Calculated properties

ωB97M-V without VV10//ωB97X-D3(BJ) gives gaseous Ge(OEt)4 (name: tetraethoxygermane) (remark: not checked against measurements) an α_iso (static, electronic) of 21.1 Å³. ωB97M-V without VV10//ωB97X-D3(BJ) gives gaseous Mo(MeCp)(CO)(NO) (name: carbonyl(methylcyclopentadienyl)(nitrosyl)molybdenum) (remark: not checked against measurements) an α_iso (static, electronic) of 20.2 Å³. ωB97M-V without VV10//ωB97X-D3(BJ) gives gaseous Zr(NMe2)4 (name: tetrakis(dimethylamido)zirconium (TDMAZ)) (remark: not checked against measurements) an α_iso (static, electronic) of 27.8 Å³. ωB97M-V without VV10//ωB97X-D3(BJ) gives gaseous guan (name: the neutral radical of the N,N'-diisopropyl-2-dimethylamidoguanidinato ligand) (remark: not checked against measurements) an α_iso (static, electronic) of 21.8 Å³. ωB97M-V without VV10//ωB97X-D3(BJ) gives gaseous SbH2Et (name: ethyldihydridoantimony) (remark: not checked against measurements) an α_iso (static, electronic) of 10.6 Å³. ωB97M-V without VV10//ωB97X-D3(BJ) gives gaseous Sc(OH)2 (name: dihydroxoscandium) (remark: not checked against measurements) an α_iso (static, electronic) of 14.0 Å³. ωB97M-V without VV10//ωB97X-D3(BJ) predicts that gaseous GaCl2(OiPr) (name: dichloro(isopropoxo)gallium) (remark: not checked against measurements) has an α_iso (static, electronic) of 14.3 Å³. ωB97M-V without VV10//ωB97X-D3(BJ) gives gaseous IrF2Cl2 (name: dichlorodifluoroiridium) (remark: not checked against measurements) an α_iso (static, electronic) of 11.8 Å³. ωB97M-V without VV10//ωB97X-D3(BJ) predicts that gaseous Mo(CO)5(PH3) (name: pentacarbonyl(phosphine)molybdenum) (remark: not checked against measurements) has an α_iso (static, electronic) of 22.7 Å³. ωB97M-V without VV10//ωB97X-D3(BJ) gives gaseous RhCl (name: rhodium monochloride) (remark: not checked against measurements) an α_iso (static, electronic) of 7.90 Å³. ωB97M-V without VV10//ωB97X-D3(BJ) predicts that gaseous InH3(CO) (name: carbonyltrihydridoindium) (remark: not checked against measurements) has an α_iso (static, electronic) of 8.24 Å³. ωB97M-V without VV10//ωB97X-D3(BJ) predicts that gaseous MoO2Cl(NMe2) (name: chloro(dimethylamido)dioxomolybdenum) (remark: not checked against measurements) has an α_iso (static, electronic) of 14.1 Å³.